Simulation summary

Hg<sub>3</sub>Se<sub>2</sub>F<sub>2</sub>(211) surface in I2<sub>1</sub>3
functional: r²SCAN+rVV10
remark: may be polar
surface energy: 0.52 J m-2

Ti<sub>6</sub>Fe<sub>7</sub>Al<sub>16</sub>(210) surface in Fm-3m
functional: r2SCAN
surface energy: 2.02 J m-2

CaBe2Ge2-type SrPd<sub>2</sub>Sb<sub>2</sub>(111) surface
functional: r2SCAN
surface energy: 0.74 J m-2

VRh<sub>8</sub>(211) surface in I4/mmm
functional: r2SCAN
surface energy: 2.56 J m-2

Al<sub>2</sub>Ti<sub>7</sub>O<sub>15</sub>(100) surface in C2/m
functional: r2SCAN
surface energy: 1.12 J m-2

SnI<sub>2</sub>Br<sub>2</sub>(10-1) surface in C2/c
functional: r²SCAN+rVV10
surface energy: 0.11 J m-2

HfTiN<sub>2</sub>(10-14) surface in R-3m
functional: r2SCAN
surface energy: 1.56 J m-2

KBPO4F in Cc, (100) surface
functional: r2SCAN
surface energy: 0.68 J m-2